First-principles data

| compound | case | functional | remark | result |
|---|---|---|---|---|
| gas-phase abstraction pathway from CoCl2 + SiCl3 to CoCl + SiCl4 | - | ωB97X-D3(BJ) | - | Hirshfeld charge of Co in the first product 0.31 e; r_Si–Cl (new bond in product 2) 2.02 Å; second-product Mayer bond order for the newly created Si–Cl bond 1.25; Hirshfeld charge on Si in the second product 0.34 e |
| gas-phase abstraction Co(Me-amd)2 + OH → Co(CH3NC(CH3)NCH2)(Me-amd) + H2O | Me-amd: N,N'-dimethylacetamidinate | ωB97X-D3(BJ) | spin-contaminated | Hirshfeld charge of Co in the first product 0.28 e |
| gas-phase abstraction Co(Me-amd)2 + CH3 → Co(CH3NC(CH3)NCH2)(Me-amd) + CH4 | Me-amd: N,N'-dimethylacetamidinate | ωB97X-D3(BJ) | spin-contaminated | Hirshfeld charge of Co in the first product 0.28 e |